Calculations on a Si–Cu defect pair (Si(Hf)–Cu(i)) in monoclinic hafnium oxide (charge 0, spin 1/2, about C1 symmetry, nucleus: O with 3 Hf at 2.04 to 2.21 Å and 1 Cu at 2.22 Å, 2.22 Å from the atom with the most spin) with DD-PBE0 on HSE06 geometries yield an isotropic ¹⁷O hyperfine coupling a of -28.7 MHz, an axial ¹⁷O hyperfine coupling b (A∥ = a + 2b) of -4.26 MHz, a quadrupole coupling eQVzz/h of ¹⁷O of -0.52 MHz and a net spin on the atom (in its Voronoi cell) of 0.030 electrons.